Calculated properties

At the binary-encounter-Bethe (BEB) theory on G0W0 levels//ωB97X-D3(BJ) level, gaseous Rh(acac)2 (name: bis(acetylacetonato)rhodium) (remark: not checked against measurements) shows a maximum total electron-impact ionization cross section of 39.3 Å² and an electron energy at the ionization cross section maximum of 78 eV.
According to ωB97X-D3(BJ), the transition state for the gas-phase protolysis reaction Pt(CH3O)Cl(CO)2 + CH3OH → Pt(CH3O)2(CO)2 + HCl (singlet path, step 1 of 2) has a Pt-Cl internuclear distance for the bond broken in going from reactants to products of 2.94 Å, a Pt–Cl Mayer BO (bond cleaved in the reaction) of 0.30, a H-O internuclear distance for the bond broken in going from reactants to products of 1.02 Å, a H–O Mayer BO (bond cleaved in the reaction) of 0.77, a separation of the platinum and oxygen atoms between which the reaction forms a bond of 2.12 Å and a MBO of the Pt–O bond that forms in the reaction of 0.39.
At the HISS level, an interface-adjacent H interstitial in the Al2O3/In0.5Ga0.5As(110) heterostructure (6.0 Å into the amorphous Al2O3 from interface 2, the lower (110) face of In0.5Ga0.5As against Al2O3, bonded to 1 O at charge +1, bonded to 2 Al at charge -1, Fermi level at the VBM of In0.5Ga0.5As, against H2 molecules) (remark: one site in one model; includes a wider rearrangement of the stack; its depth differs with its charge; not checked against measurements) shows a ΔHf (q = -1) of 0.59 eV.
At the r2SCAN+rVV10+SOC level, Al_S defect in a free-standing 1T-HfS2 monolayer (remark: such values missed their lab check) shows a charge-state transition level (+2/+1) referenced to the VBM of 1.05 eV, a charge-state transition level (+2/+1) under the CBM of 0.52 eV and an absolute (+2/+1) transition level (vacuum level = 0) of -5.59 eV.
According to LDA, a bilayer of α-In2Se3-type In2S3 (fourfold side down) on α-In2Se3-type In2S3 (fourfold side up) sliding from AcBbA BcCaB to AcBbA CaAbC stacking (under a vertical pressure of 1 GPa, sites lettered from the bottom, anions in capitals) (remark: not checked against measurements; a layer's own planes slip at some shifts, so it may keep its form only by symmetry) has a lattice constant (fixed at the monolayer value) of 3.824 Å, a change in electrostatic potential difference across the slab (vacuum above minus vacuum below) of -20.8 mV, a 2D ferroelectric polarization (half the magnitude of the out-of-plane dipole change per area on switching) of 0.092 pC/m and a peak interlayer shear stress τ_max of 582 MPa.
According to PBEsol on rescaled r2SCAN geometries, one P atom captured by the Si monovacancy in TaSi2 (space group P6_222) (remark: not checked against measurements) has a log10 of the vacancy concentration per host atom required to trap 50% of the P at 100 °C of -85.0, a log10 of the vacancy concentration per host atom required to trap 50% of the P at 400 °C of -47.5 and a log10 of the vacancy concentration per host atom required to trap 50% of the P at 800 °C of -30.1.
According to rev-vdW-DF2, the hexagonal MoSi2(10-11) surface (Si-terminated) containing one Ir-on-Mo point defect at a depth of 2.4 Å (remark: this method missed its lab check on pure metals) has an E_sub (Ir replacing Mo, solid Ir and Mo as references) of -0.02 eV and a solute segregation energy (zero at the corresponding site 4.6 Å deep, negative where this site is more stable) of -0.64 eV.
According to LAK on r2SCAN geometries, AlP (F-43m) with O replacing 1.56% of the P atoms (3.8×10²⁰ cm⁻³) (periodic array of neutral dopants, at the undoped r2SCAN lattice, site symmetry 3m, no spin-orbit coupling) (remark: not checked against measurements; other states lie between the host-like edges) has a calculated Δ(EC − EV) on doping for the host-like band edges of 0.012 eV.
According to optB88-vdW//rev-vdW-DF2, the reaction AlCl3* → AlCl2* + Cl* on Al-terminated RuAl(100) precovered with 1.9 chd per nm² (1.61 nm² cell, chd: 1,3-cyclohexadiene) (remark: the same calculation in rev-vdW-DF2 missed its lab check on clean surfaces' barriers; the saddle has no imaginary mode on a rigid slab) has a forward activation barrier from the adsorbed reactant of 0.58 eV and a transition-state energy relative to the gas-phase reactant of -2.18 eV.
At the r2SCAN+rVV10 level, nickel at an interstitial site in cristobalite-like GeSe2 (space group I-42d) shows a r_min(Ni–Se), charge state q = +2 of 2.40 Å, a r_min(Ni–Se), charge state q = +1 of 2.37 Å, a r_min(Ni–Se), charge state q = 0 of 2.31 Å and a r_min(Ni–Se), charge state q = -1 of 2.27 Å.
At the r2SCAN level, a substitutional magnesium impurity at the tungsten site in W2C (space group P-31m) (remark: not checked against measurements) shows a defect formation energy of dissolved Mg, chemical potentials fixed by bulk Mg and bulk W of -0.01 eV.
At the B2GP-PLYP-D3(BJ)//ωB97X-D3(BJ) level, the gas-phase ion-pair formation e⁻ + YCl3(NMe3) → YCl3⁻ + NMe3⁺ + e⁻ (remark: not checked against measurements) shows a thermochemical threshold at 0 K of 8.05 eV.
According to CCSD(T)//ωB97X-D3(BJ), the abstraction reaction IrCl(CO)3 + SiH3 → Ir(CO)3 + SiH3Cl in the gas phase (remark: the same calculation in ωB97M-V missed its lab check on transition metals' reaction enthalpies; strong spin-orbit coupling is left out) has an enthalpy of reaction at 298 K of -61.3 kJ/mol.
At the r2SCAN level, extra O atom at an interstitial site near the amorphous ZrO2/amorphous SiO2 interface (0.6 Å into the amorphous ZrO2 from interface 1, bonded to 2 O at charge +2, bonded to 2 Si + 1 Zr at charge -2) (remark: one site in one model; a metastable level in HSE06; the defect moves or rebonds away from this site; the same calculation in HSE06 missed its lab check) shows a +1/0 CTL referenced to the VBM of amorphous ZrO2 of 0.73 eV.
At the r2SCAN level, an O atom (bonded to 3 Ga at 1.84 to 1.98 Å) in non-crystalline In–Ga–Zn oxide with [In]:[Ga]:[Zn] = 1:2:1 (defect-free, quenched sample 8) (remark: such values missed their lab check; a learned potential made the glass) shows a nuclear quadrupole coupling constant C_Q of ¹⁷O of 4.76 MHz and an asymmetry ηQ of the quadrupole coupling tensor of 0.19.
According to PBEsol on HSE06 geometries, Nb on Si's site in β-Si3N4 (space group P63/m) (charge -1, spin 1, about Cs symmetry, nucleus: N with 2 Si at 1.69 Å and 1 Nb at 2.13 Å, 2.13 Å from the atom with the most spin) has a ¹⁴N isotropic hyperfine coupling constant of -3.62 MHz, a dipolar hyperfine coupling T of ¹⁴N (A∥ = A_iso + 2T) of -0.35 MHz, a ¹⁴N quadrupole coupling constant e²qQ/h of -1.35 MHz and a spin density integrated over the atom's Voronoi cell of 0.071 electrons.
At the HSE06-D3(BJ)//r2SCAN+rVV10 with a ωB97M-V cluster correction level, the etch step (*O)SiF3 + CH3F(g) → *OCH3 + SiF4(g) (CH3F breaking the last Si-O back bond; once the site has reacted with 1 HF) on α-quartz SiO2(0001) slab terminated with 9.7 fluorine atoms per nm² (1.44 nm² cell) (remark: not checked against measurements; other bonds change too) shows a ΣE(isolated products) − ΣE(isolated reactants) of -0.11 eV, a relative energy of the adsorbed product state (separated reactants = 0) of -0.32 eV and a desorption energy of the gas-phase product of 0.21 eV.
According to r2SCAN on r2SCAN+rVV10 geometries, an N atom (in C12H29N3Ta; bonded to C and Ta) of the adsorbed product of the step O-H* + Ta(NtBu)(NEt2)3 → O-Ta(NtBu)(NEt2)2* + HNEt2 on InGaZnO4 (amorphous, 6.9 surface OH per nm²) (coverage 0.86 per nm²) (remark: one small patch, and a learned potential made the glass; the surface is metastable, as it has a lower form; the product may have lower forms) has an initial-state Bader charge of N (no core hole) of -1.24 e, a QTAIM charge of N in the presence of the core hole, including the hole's charge of -1.12 e and an extra electrons in the adsorbate's Bader volumes with the core hole relative to the ground state (overestimate of charge transfer) of 0.24.
At the r2SCAN level, an interstitial C defect in the near-interface region of a SiO2/4H-SiC(1-100) stack (1.0 Å into the amorphous SiO2 from interface 2, bonded to 1 C + 1 O at charge +2, bonded to 1 C + 1 O + 1 Si at charge -2) (remark: one site in one model; a metastable level in HSE06; the same calculation in HSE06 missed its lab check) shows an E(+2/+1) − EV in terms of the 4H-SiC valence band edge of 0.01 eV.
At the LC-ωPBE-D3(BJ)/SMD//B3LYP-D4 with no outer waters level, the aqueous conversion of [Cr(C4H3O6)(H2O)3] (octahedral, quartet, ligand bound by 1 alcohol O and 2 carboxyl O, protonated at alcohol O) to [Cr(C4H4O6)(OH)(H2O)3] (octahedral, quartet, ligand bound by 1 alcohol O and 1 carboxyl O, protonated at alcohol O and carboxyl O) (balanced by liquid water; ligand, in any protonation state: L-tartrate) (remark: not checked against measurements) shows a ΔG°(25 °C) of 39.2 kJ/mol.
At the r2SCAN+rVV10//rev-vdW-DF2 level, gaseous Sn3(Me)6S3 in the saturated vapor over solid Sn3(Me)6S3 (molecular crystal, space group P43212, 4 formula units per primitive cell) (remark: the same calculation in rev-vdW-DF2 missed its lab check on differences between like compounds; melting and decomposition are ignored) shows a mole fraction in the saturated vapor at a total pressure of 1 Torr of 1.
According to PBEsol on r2SCAN geometries, one impact of a neutral 25 eV Cl atom on clean Si(100)-p(2×2) with buckled dimers (incident along the normal, aimed at a point 0.1 Å from the highest Si atom, on a line that passes 0.10 Å from Si at the top and 1.82 Å from Si 1.4 Å below the top, slab at 0 K) (remark: not checked against measurements; the slab is thin for this impact; not converged with the k-mesh; one trajectory, not a mean) has a long-term energy change, relaxed Cl-bearing slab and sputtered species at rest, relative to the intact slab plus the free Cl projectile of 2.95 eV.
At the PBEsol (partly with r2SCAN force constants) + T-matrix and Boltzmann transport level, Fe on Si's site in zinc-blende GeSi (space group F-43m) (ordered model, charge -2, 4 unpaired electrons, no free-carrier scattering) (remark: the same calculation in r2SCAN missed its lab check on dopants that give free carriers; leaves out scattering by the defect's spin or reorientation; the real, disordered material conducts heat much less well; sensitive to a small gap between the defect's levels) shows a κL at 300 K with 1 × 10¹⁷ defects/cm³ of 108 W/(m K), a κ_lat(300 K) at a defect concentration of 1×10¹⁸ cm⁻³ of 101 W/(m K), a κph (T = 300 K, n_def = 1 × 10¹⁹ cm⁻³) of 75.6 W/(m K), a lattice contribution to the thermal conductivity at 300 K with 1 × 10²⁰ defects per cm³ of 39.8 W/(m K) and a phonon thermal conductivity at 300 K and a defect density of 1 × 10²¹ cm⁻³ of 15.3 W/(m K).
At the harmonic transition-state theory on rev-vdW-DF2 level, the reaction Ru(dmpd)2* → Ru(CH3C(CH2)CHC(CH2)CH2)(dmpd)* + H* on Ru(10-15) precovered with 11.8 H per nm² (1.69 nm² cell, dmpd: 2,4-dimethylpentadienyl) (remark: this method missed its lab check on clean surfaces' barriers; an adsorbed state may be short-lived; may be too fast, as any rise to the separated fragments isn't counted) shows a log10(kf/s⁻¹) at 200 °C of 6.4, a log10(kf/s⁻¹) at 300 °C of 7.5 and a log10(kf/s⁻¹) at 400 °C of 8.4.